First-principles data

| Crystal | Symmetry | System | Theory | Remark | Maximum zone-center phonon frequency (no LO-TO splitting) [cm-1] |
|---|---|---|---|---|---|
| cubic Mg3Y | Pm-3m | - | r²SCAN | without LO-TO splitting | 232 |
| monoclinic Pb5SnTe6 | C2/m | (100) plane strained biaxially by +1.5% | PET-MAD-S 1.6 (machine-learned potential) | without LO-TO splitting | 105 |
| cubic BaSrNb2O6 | Fm-3m | pressure: 10 GPa | r²SCAN | without LO-TO splitting | 790 |
| tetragonal TiMo7 | P4/mmm | - | HSE06 | without LO-TO splitting | 312 |
| SrIrCuZn | R3m | -0.5% uniaxial strain along [1-100] | HSE06 | without LO-TO splitting | 233 |
| rhombohedral Pd3WSe5 | R3 | - | PBEsol | without LO-TO splitting | 249 |
| tetragonal Rh5Cu | P4/mmm | pressure: 16 GPa | HISS | without LO-TO splitting | 298 |
| rhombohedral germanium carbide | R-3m | (0001) plane strained biaxially by -1.5% | r²SCAN | without LO-TO splitting | 945 |
| tetragonal zirconium monotelluride | P4/nmm | - | LDA | without LO-TO splitting | 189 |
| TiTaCo2Ge2 | P4mm | - | PBEsol | without LO-TO splitting | 323 |
| monoclinic HfZr2N | C2 | -0.5% axial strain in the [100] direction | MACE-MPA-0 (machine-learned potential) | without LO-TO splitting | 479 |
| orthorhombic NbGa | Cmcm | - | r²SCAN | without LO-TO splitting | 299 |